Computed values

C8H5FeNO2 (P212121, No. 19) was studied in r²SCAN + SOC, where its hole-band spin splitting equals 6 meV and its conduction-band spin splitting Δc equals 0.00 meV. Within r²SCAN + SOC, C14H9N3O3 (P21) is found to have a hole-band spin splitting of 0.00 meV and a conduction-band spin splitting Δc of 0.00 meV. Zn2P2S6 (zinc phosphorus trisulfide) (R-3, No. 148) was studied in r²SCAN + SOC, where its hole-band spin splitting equals 0.00 meV, its valence-band spin-splitting strength αv equals 0.00 eV Å, its conduction-band spin splitting Δc equals 0.00 meV and its linear spin-splitting coefficient of the conduction band equals 0.00 eV Å. Within r²SCAN + SOC, Sc3Cu3Bi4 (I-43d) is found to have a hole-band spin splitting of 0.00 meV and a conduction-band spin splitting Δc of 6 meV. Within r²SCAN + SOC, SiO2 (silicon dioxide) (P-1, No. 2) is found to have a hole-band spin splitting of 0.00 meV, a valence-band spin-splitting strength αv of 0.00 eV Å, a conduction-band spin splitting Δc of 0.00 meV and a linear spin-splitting coefficient of the conduction band of 0.00 eV Å. Within r²SCAN + SOC, C12H11BrO4S (P-1) is found to have a hole-band spin splitting of 0.00 meV, a valence-band spin-splitting strength αv of 0.00 eV Å, a conduction-band spin splitting Δc of 0.00 meV and a linear spin-splitting coefficient of the conduction band of 0.00 eV Å. Ag2SnGeS4 (Ama2, No. 40) was studied in r²SCAN + SOC, where its hole-band spin splitting equals 6 meV and its conduction-band spin splitting Δc equals 24 meV. CdBrCl2 (P-1, No. 2) was studied in r²SCAN + SOC, where its hole-band spin splitting equals 0.00 meV, its valence-band spin-splitting strength αv equals 0.00 eV Å, its conduction-band spin splitting Δc equals 0.00 meV and its linear spin-splitting coefficient of the conduction band equals 0.00 eV Å. Within r²SCAN + SOC, Sn4OF6 (P212121, No. 19) is found to have a hole-band spin splitting of 8 meV and a conduction-band spin splitting Δc of 0.00 meV. LaIrO3 (lanthanum iridium oxide) (Pnma, No. 62) was studied in r²SCAN + SOC, where its hole-band spin splitting equals 0.00 meV, its valence-band spin-splitting strength αv equals 0.00 eV Å, its conduction-band spin splitting Δc equals 0.00 meV and its linear spin-splitting coefficient of the conduction band equals 0.00 eV Å. Within r²SCAN + SOC, K11Cd2Sb5 (potassium cadmium antimonide) (P-1, No. 2) is found to have a hole-band spin splitting of 0.00 meV, a valence-band spin-splitting strength αv of 0.00 eV Å, a conduction-band spin splitting Δc of 0.00 meV and a linear spin-splitting coefficient of the conduction band of 0.00 eV Å. TlAg2IrCl6 (thallium silver iridium chloride) (R-3, No. 148) was studied in r²SCAN + SOC, where its hole-band spin splitting equals 0.00 meV, its valence-band spin-splitting strength αv equals 0.00 eV Å, its conduction-band spin splitting Δc equals 0.00 meV and its linear spin-splitting coefficient of the conduction band equals 0.00 eV Å. Li3YBi2Se6 (lithium yttrium bismuth selenide) (C2/m, No. 12) was studied in r²SCAN + SOC, where its hole-band spin splitting equals 0.00 meV, its valence-band spin-splitting strength αv equals 0.00 eV Å, its conduction-band spin splitting Δc equals 0.00 meV and its linear spin-splitting coefficient of the conduction band equals 0.00 eV Å. AgCu3S2 (silver copper sulfide) (Ibam, No. 72) was studied in r²SCAN + SOC, where its hole-band spin splitting equals 0.00 meV, its valence-band spin-splitting strength αv equals 0.00 eV Å, its conduction-band spin splitting Δc equals 0.00 meV and its linear spin-splitting coefficient of the conduction band equals 0.00 eV Å. Within r²SCAN + SOC, CeNH (F-43m, No. 216) is found to have a hole-band spin splitting of 190 meV and a conduction-band spin splitting Δc of 4 meV. YAgTeSe (Cmm2, No. 35) was studied in r²SCAN + SOC, where its hole-band spin splitting equals 0.00 meV, its valence-band spin-splitting strength αv equals 0.13 eV Å and its conduction-band spin splitting Δc equals 0.00 meV. YVSe2S2 (P-1, No. 2) was studied in r²SCAN + SOC, where its hole-band spin splitting equals 0.00 meV, its valence-band spin-splitting strength αv equals 0.00 eV Å, its conduction-band spin splitting Δc equals 0.00 meV and its linear spin-splitting coefficient of the conduction band equals 0.00 eV Å. Within r²SCAN + SOC, Fr2Cd2Te3 (francium cadmium telluride) (C2/m, No. 12) is found to have a hole-band spin splitting of 0.00 meV, a valence-band spin-splitting strength αv of 0.00 eV Å, a conduction-band spin splitting Δc of 0.00 meV and a linear spin-splitting coefficient of the conduction band of 0.00 eV Å. Within r²SCAN + SOC, Cs2Se5 (P212121) is found to have a hole-band spin splitting of 22 meV, a valence-band spin-splitting strength αv of 0.23 eV Å, a conduction-band spin splitting Δc of 20 meV and a linear spin-splitting coefficient of the conduction band of 0.15 eV Å. C15H11ClO2 (P-1, No. 2) was studied in r²SCAN + SOC, where its hole-band spin splitting equals 0.00 meV, its valence-band spin-splitting strength αv equals 0.00 eV Å, its conduction-band spin splitting Δc equals 0.00 meV and its linear spin-splitting coefficient of the conduction band equals 0.00 eV Å. Within r²SCAN + SOC, perovskite BaZrS3 (Pnma) is found to have a hole-band spin splitting of 0.00 meV, a valence-band spin-splitting strength αv of 0.00 eV Å, a conduction-band spin splitting Δc of 0.00 meV and a linear spin-splitting coefficient of the conduction band of 0.00 eV Å. Within r²SCAN + SOC, K2PbGeO4 (Pmn21, No. 31) is found to have a hole-band spin splitting of 3 meV and a conduction-band spin splitting Δc of 200 meV. RbLiBaF4 (rubidium lithium barium fluoride) (Cmcm, No. 63) was studied in r²SCAN + SOC, where its hole-band spin splitting equals 0.00 meV, its valence-band spin-splitting strength αv equals 0.00 eV Å, its conduction-band spin splitting Δc equals 0.00 meV and its linear spin-splitting coefficient of the conduction band equals 0.00 eV Å. Within r²SCAN + SOC, KCuHfSe2S (Cmcm) is found to have a hole-band spin splitting of 0.00 meV, a valence-band spin-splitting strength αv of 0.00 eV Å, a conduction-band spin splitting Δc of 0.00 meV and a linear spin-splitting coefficient of the conduction band of 0.00 eV Å.